ωB97M-V//ωB97X-D3(BJ) predicts that gaseous TaCl4(OPh) (name: tetrachloro(phenoxo)tantalum) has a weight of C-centered 2p orbitals in the vertical-ionization hole orbital of 80 %, a weight of O-centered 2p orbitals in the vertical-ionization hole orbital of 12 % and a r.m.s. radius of the orbital that loses an electron on vertical ionisation of 2.2 Å.

ωB97M-V//ωB97X-D3(BJ) gives gaseous RhCp (name: (cyclopentadienyl)rhodium) a weight of C-centered 2p orbitals in the vertical-ionization hole orbital of 50 %, a weight of Rh-centered 4d orbitals in the vertical-ionization hole orbital of 48 % and a r.m.s. radius of the orbital that loses an electron on vertical ionisation of 1.8 Å.

ωB97M-V//ωB97X-D3(BJ) predicts that gaseous c-C4H7F (name: fluorocyclobutane) has a weight of C-centered 2p orbitals in the vertical-ionization hole orbital of 58 %, a weight of H-centered 1s orbitals in the vertical-ionization hole orbital of 21 %, a weight of F-centered 2p orbitals in the vertical-ionization hole orbital of 17 % and a r.m.s. radius of the orbital that loses an electron on vertical ionisation of 1.7 Å.

ωB97M-V//ωB97X-D3(BJ) gives gaseous (CH2SiH2)2 (name: 1,3-disilacyclobutane) a weight of C-centered 2p orbitals in the vertical-ionization hole orbital of 51 %, a weight of H-centered 1s orbitals in the vertical-ionization hole orbital of 23 %, a weight of Si-centered 3p orbitals in the vertical-ionization hole orbital of 22 % and a r.m.s. radius of the orbital that loses an electron on vertical ionisation of 2.0 Å.